Calculated properties

| crystal | symmetry | system | functional | remark | result |
|---|---|---|---|---|---|
| orthorhombic Al$_4$Co$_6$TaTi | Pmm2 | -1% biaxial strain in the (001) plane | PET-OMat-S (machine-learned potential) | - | V/N 12.4 Å3/atom |
| α-Zr | P63/mmc | at 2 GPa | DFT (LDA) | - | electronic density of states near the Fermi level (within about 0.2 eV) 1.024 states/eV per atom |
| Pb3Ge5 | Cm | - | BLYP | doubtful: it includes the strain energy of another functional's geometry | formation enthalpy 0.29 eV/atom |
| rhombohedral Mo$_2$Nb$_2$W | R$\bar{3}$m | - | PET-OMAD-S (machine-learned potential) | - | V/N 16.2 Å3/atom |